Calculations on the (010) surface of Rh5Sn (C2/m, monoclinic) (5.8 Å slab) with DFT (r2SCAN) yield a density of states within about 0.2 eV of the Fermi level of 1.572 states/eV per atom.
With DFT-PBEsol, we obtain for a (110)-cut slab of In3PtY4 (~10 Å thick, indexed on the ordered crystal's axes) a density of states within about 0.2 eV of the Fermi level of 0.748 states/eV per atom.
Calculations on the (010) surface of La2Mo2C3 (C2/m) (3.4 Å film) with DFT (r2SCAN) yield a density of states within about 0.2 eV of the Fermi level of 0.698 states/eV per atom.
Calculations on the (101) surface of Cu4Ni (I4/mmm, tetragonal) (9.9 Å slab) with vdW-DF2 yield a density of states within about 0.2 eV of the Fermi level of 0.560 states/eV per atom.
Calculations on the (100) surface of CuInNi2 (I-4m2, tetragonal) (9.3 Å slab) with DFT-PBEsol yield a density of states within about 0.2 eV of the Fermi level of 0.756 states/eV per atom.
Calculations on HfTa2Te6 (C2/m, monoclinic) with DFT (r2SCAN) yield a density of states within about 0.2 eV of the Fermi level of 0.534 states/eV per atom.
With AM05, we obtain for the (100) surface of InNi5 (Cmmm, orthorhombic) (5.5 Å slab) a density of states within about 0.2 eV of the Fermi level of 1.634 states/eV per atom, a spin polarisation near the Fermi level of -63.74 % and a largest spin moment on one atom of 0.534 μB.
Calculations on the (010) surface of Co2Fe3Mn (Cmmm, orthorhombic) (17.9 Å slab) with DFT-PBEsol yield a density of states within about 0.2 eV of the Fermi level of 0.971 states/eV per atom, a spin polarisation near the Fermi level of 27.92 % and a largest spin moment on one atom of 2.806 μB.
With DFT-PBEsol, we obtain for a (010) film of Ni3AsS (about 13 Å thick (on the ordered crystal's own axes), with Se for the outermost S) a density of states within about 0.2 eV of the Fermi level of 0.736 states/eV per atom.
Calculations on the (010) surface of AgCaGe2 (P21/m, monoclinic) (8.5 Å slab) with vdW-DF2 yield a density of states within about 0.2 eV of the Fermi level of 0.452 states/eV per atom.
With hybrid DFT (HSE06), we obtain for Ni4PtSc5 (P4/mmm, tetragonal) a density of states within about 0.2 eV of the Fermi level of 0.552 states/eV per atom.
With hybrid DFT (HSE06), we obtain for the (10-10) surface of CrNTa (P31m, trigonal) (4.4 Å slab) a density of states within about 0.2 eV of the Fermi level of 0.197 states/eV per atom, a spin polarisation near the Fermi level of 47.20 % and a largest spin moment on one atom of 2.781 μB.